First-principles data

We ran r²SCAN on orthorhombic molybdenum trisulfide (MoS3) (Imma, No. 74) (ε_biax = +1% in the (001) plane) (remark: without LO-TO splitting) and found that its top zone-centre optical mode is 454 cm-1.
When rhombohedral thallium hexafluoroarsenate (TlAsF6) (R-3m, No. 166) is calculated with GGA-PBEsol, the one-third of the trace of the high-frequency dielectric tensor is 2.407, the directionally averaged long-wavelength refractive index is 1.552 and the refractive index difference n_e − n_o is 0.032.